Q: What does r2SCAN+rVV10 give for neutral V(Sb) (site 1 of 2) in NiO3Sb in R3, rhombohedral (40-atom supercell, elemental reference states) (remark: doubtful: it includes the strain energy of another functional's geometry)?
A: The defect formation enthalpy ΔHf is 1.93 eV.

Task: estimate the PET-OMat-S (machine-learned potential) result for neutral Se(Sb) (next to 3 Se) in a sheet of BiSb3Se3Te3 (20-atom supercell, elemental reference states).
Answer: defect formation enthalpy ΔHf 1.06 eV